Calculated properties

According to BLYP, a (100) slab of Hf2Pd [I4/mmm, #139] (8.2-Å-thick slab) has a computed band gap E_g of 0.00 eV. At the HSE06@PBE level, a (11-20) slab of GaAlN2 [P3m1, #156] (6.3-Å-thick slab) shows a computed band gap E_g of 3.39 eV. According to HSE06@PBE, Ba2ZrPbO6 [P4/mmm, #123] has a computed band gap E_g of 1.65 eV. At the DFT-PBE level, a film, in (0001) orientation, of Ir2Ni (~13 Å slab cut parallel to {111} of the cubic parent structure, with Rh occupying the outermost Ir sites) shows a computed band gap E_g of 0.00 eV. According to DFT-HSE06, the (11-20) surface of SiC [R-3m] (4.6 Å film) has a computed band gap E_g of 0.00 eV. Experiment gives bulk SiC (α, P63mc) a band gap of 3.02 eV (indirect). According to HSE06@PBE, Ba4Hf2Zr2S11O [I4/mmm, #139] has a computed band gap E_g of 1.64 eV. According to DFT-r2SCAN, a (11-20) slab of 2H-aluminum nitride (9.3-Å-thick slab) has a computed band gap E_g of 3.57 eV. Experimentally, bulk AlN (wurtzite, P63mc) has a band gap of 6.2 eV (298 K). According to RPBE+D3, a (10-10) slab of wurtzite magnesium selenide (14.6-Å-thick slab) has a computed band gap E_g of 2.71 eV. As measured, bulk MgSe (zinc blende, F-43m) has a band gap of 4.05 eV (300 K).